{"formula": "LaAuZn2Ge(100) surface", "sg": "I4mm", "case": "thickness t = 8.5 Å", "xc": "r²SCAN", "surface energy [J m-2]": 1.2}
{"formula": "AgZn2Ga(110) surface", "sg": "P4/mmm", "case": "thickness t = 9.6 Å", "xc": "mBEEF", "remark": "doubtful: it includes the strain energy of another functional's geometry", "surface energy [J m-2]": 0.4}
{"formula": "Y5Au4Al(101) surface", "sg": "P4/mmm", "case": "thickness t = 13.9 Å", "xc": "LDA", "remark": "doubtful: it includes the strain energy of another functional's geometry", "surface energy [J m-2]": 1.7}
{"formula": "PtPd8Zn2(100) surface", "sg": "C2/m", "case": "thickness t = 20.1 Å", "xc": "GGA-PBEsol", "surface energy [J m-2]": 2.0}
{"formula": "Ti3WRu2(110) surface", "sg": "P4/mmm", "case": "thickness t = 4.3 Å", "xc": "GGA-PBEsol", "surface energy [J m-2]": 2.6}
{"formula": "Hf3Zr2N4(110) surface", "sg": "C2/m", "case": "thickness t = 9.0 Å", "xc": "HSE06", "remark": "doubtful: it includes the strain energy of another functional's geometry", "surface energy [J m-2]": 2.6}
{"formula": "Pt2NiAgAl6(11-20) surface", "sg": "P3m1", "case": "thickness t = 6.3 Å", "xc": "HSE06", "remark": "doubtful: it includes the strain energy of another functional's geometry", "surface energy [J m-2]": 1.4}
{"formula": "Ba2PtGa", "sg": "R3m", "case": "(11-20) surface, 9.0 Å film", "xc": "GGA-PBEsol", "surface energy [J m-2]": 0.5}
{"formula": "InGaPAs", "sg": "Pmm2", "case": "(100) surface, 10.1 Å film", "xc": "PET-OMAD-S (machine-learned potential)", "surface energy [J m-2]": 0.6}
{"formula": "Cr2As(100) surface", "sg": "P4/nmm", "case": "thickness t = 8.7 Å", "xc": "GGA-PBEsol", "remark": "doubtful", "surface energy [J m-2]": 2.1}
{"formula": "L12 TiCo3", "sg": "Pm-3m", "case": "(311) surface, 5.3 Å film", "xc": "r2SCAN+rVV10", "remark": "doubtful: it includes the strain energy of another functional's geometry", "surface energy [J m-2]": 2.9}
{"formula": "CoSb2-type IrN2(010) surface", "case": "thickness t = 4.9 Å", "xc": "MACE-MPA-0+D3(BJ) (machine-learned potential)", "remark": "doubtful", "surface energy [J m-2]": 1.5}
{"formula": "VW2(001) surface", "sg": "I4/mmm", "case": "thickness t = 9.2 Å", "xc": "TM", "remark": "doubtful: it includes the strain energy of another functional's geometry", "surface energy [J m-2]": 4.8}
{"formula": "Y2Sb", "sg": "P4/nmm", "case": "(100) surface, 11.0 Å film", "xc": "LDA", "remark": "doubtful: it includes the strain energy of another functional's geometry", "surface energy [J m-2]": 1.2}
{"formula": "SrGaN(100) surface", "sg": "P4/nmm", "case": "thickness t = 13.2 Å", "xc": "HSE06", "remark": "doubtful: it includes the strain energy of another functional's geometry", "surface energy [J m-2]": 0.9}
{"formula": "C54 TiSi2", "sg": "Fddd", "case": "(110) surface, 8.2 Å film", "xc": "rMS-RPBEl", "remark": "doubtful: it includes the strain energy of another functional's geometry", "surface energy [J m-2]": 2.3}
{"formula": "SrMgLaIn(110) surface", "sg": "P4mm", "case": "thickness t = 5.6 Å", "xc": "SevenNet-0 (machine-learned potential)", "surface energy [J m-2]": 0.4}
{"formula": "Mo2CrRuN4", "sg": "P3m1", "case": "(11-20) surface, 4.2 Å film", "xc": "r2SCAN+rVV10", "surface energy [J m-2]": 2.6}
{"formula": "YRuSi", "sg": "P4/nmm", "case": "(100) surface, 18.7 Å film", "xc": "optB86b-vdW", "remark": "doubtful: it includes the strain energy of another functional's geometry", "surface energy [J m-2]": 1.9}
{"formula": "AcHO2(100) surface", "sg": "P21/m", "case": "thickness t = 8.7 Å", "xc": "r2SCAN+D3(BJ)-ATM", "remark": "doubtful: it includes the strain energy of another functional's geometry", "surface energy [J m-2]": 0.6}
{"formula": "Zr2Rh2In(100) surface", "sg": "P4/mbm", "case": "thickness t = 11.2 Å", "xc": "optB88-vdW", "remark": "doubtful: it includes the strain energy of another functional's geometry", "surface energy [J m-2]": 1.9}
{"formula": "Ti2Co3Ge(10-10) surface", "sg": "P63/mmc", "case": "thickness t = 4.2 Å", "xc": "GGA-PBEsol", "surface energy [J m-2]": 2.8}
{"formula": "K2Sn3Te5(010) surface", "sg": "C2/m", "case": "thickness t = 9.0 Å", "xc": "HSE06", "surface energy [J m-2]": 0.2}
{"formula": "Sc4N2Se3(010) surface", "sg": "C2/m", "case": "thickness t = 5.5 Å", "xc": "HSE06", "surface energy [J m-2]": 1.2}
{"formula": "ScTi4In5(110) surface", "sg": "P4/mmm", "case": "thickness t = 8.5 Å", "xc": "GGA-PBEsol", "surface energy [J m-2]": 1.3}
{"formula": "KNa2P(010) surface", "sg": "Pmmn", "case": "thickness t = 16.0 Å", "xc": "HSE06", "surface energy [J m-2]": 0.3}
{"formula": "Heusler Ni2MnIn(110) surface", "case": "thickness t = 8.4 Å", "xc": "CHGNet 0.3.0 (machine-learned potential)", "surface energy [J m-2]": 0.8}
{"formula": "TiTaMo2", "sg": "P4mm", "case": "(110) surface, 11.1 Å film", "xc": "HISS", "remark": "doubtful: it includes the strain energy of another functional's geometry", "surface energy [J m-2]": 2.8}
{"formula": "Fe6Ga2Al(100) surface", "sg": "C2/m", "case": "thickness t = 3.9 Å", "xc": "HSE06", "remark": "doubtful: it includes the strain energy of another functional's geometry", "surface energy [J m-2]": 1.6}
{"formula": "Mg2Sc2Ag3(0001) surface", "sg": "R-3m", "case": "thickness t = 14.2 Å", "xc": "HSE06", "remark": "doubtful: it includes the strain energy of another functional's geometry", "surface energy [J m-2]": 0.8}
{"formula": "MgRuRhSi(110) surface", "sg": "F-43m", "case": "thickness t = 6.3 Å", "xc": "GGA-PBEsol", "surface energy [J m-2]": 2.0}
{"formula": "Ti2Ni2AlBi(110) surface", "sg": "I-42d", "case": "thickness t = 6.2 Å", "xc": "HISS+SOC", "remark": "doubtful: it includes the strain energy of another functional's geometry", "surface energy [J m-2]": 1.9}